DFT results

compound; space group; functional; hole mass mh at 25 degrees from [110] [m_e]; hole mass mh at 8 degrees from [11̄0] [m_e]
C15H16F3NO4; P-1; r2SCAN+rVV10; 2.2; 5.8